{"formula": "C46H54Si2", "sg": "P-1", "case": "at 2 GPa", "xc": "r2SCAN+D3(BJ)", "hole mass (harmonic mean over directions) [m_e]": 2.015}
{"formula": "Zr3NbTi2Ge4", "sg": "Amm2", "case": "+1.6% biaxial strain in the (100) plane", "xc": "WC", "density of states within about 0.2 eV of the Fermi level [states/eV per atom]": 0.838}
{"formula": "La2Pt8NiPd", "sg": "P-6m2", "xc": "r2SCAN+rVV10", "volume [Å³/atom]": 18.0}
{"formula": "BaPtSi", "sg": "P213", "xc": "OFR2", "calculated band gap [eV]": 0.00}
{"formula": "Ti2Ag2CoCuAl2", "sg": "P-4m2", "xc": "PET-OMat-S (machine-learned potential)", "lowest optical phonon at the zone centre (negative if imaginary) [cm⁻¹]": 51.24}
{"formula": "CdSiF6", "sg": "R-3", "xc": "r2SCAN", "bulk modulus [GPa]": 31}
{"formula": "Sc4FeCo", "sg": "P4/mmm", "xc": "r2SCAN", "density of states within about 0.2 eV of the Fermi level [states/eV per atom]": 0.416, "spin polarisation near the Fermi level [%]": 42.47, "largest spin moment on one atom [μB]": 1.222}
{"formula": "BiSbS4", "sg": "P1", "case": "P1 order with 50% unlike pairs", "xc": "B1WC", "calculated band gap [eV]": 1.67}
{"formula": "TlSbF6", "sg": "R-3", "xc": "LDA", "lowest optical phonon at the zone centre (negative if imaginary) [cm⁻¹]": 61.17}
{"formula": "Al4B3Sb7", "sg": "Imm2", "xc": "TASK", "calculated smallest direct gap [eV]": 0.719}
{"formula": "PtIrNi", "sg": "P3m1", "xc": "PBEsol", "density of states within about 0.2 eV of the Fermi level [states/eV per atom]": 1.736, "spin polarisation near the Fermi level [%]": -4.05, "largest spin moment on one atom [μB]": 0.457}
{"formula": "ordered In4SbAs0.5P1.5", "sg": "Pm", "xc": "PBEsol+D3(BJ)", "remark": "doubtful: it includes the strain energy of another functional's geometry", "energy of formation [eV/atom]": -0.02}
{"formula": "CaIn2Se4", "sg": "P-42m", "xc": "PET-OMat-S (machine-learned potential)", "lowest optical phonon at the zone centre (negative if imaginary) [cm⁻¹]": 47.40}
{"formula": "HfRh3B", "sg": "Pm-3m", "xc": "CHGNet 0.3.0 (machine-learned potential)", "longitudinal speed of sound in a polycrystal [km/s]": 4.852, "transverse speed of sound in a polycrystal [km/s]": 1.863, "elastic Debye temperature [K]": 260.6}
{"formula": "NiNO2F6", "sg": "Cmmm", "xc": "r2SCAN+D3(BJ)", "energy of formation [eV/atom]": -0.98}
{"formula": "Pb3CdSeTe3", "sg": "Cm", "case": "+2% biaxial strain in the (001) plane", "xc": "GFN1-xTB (tight binding)", "energy relative to the unstrained cell [meV/atom]": 7.048, "mean in-plane stress, positive in tension [GPa]": 1.943}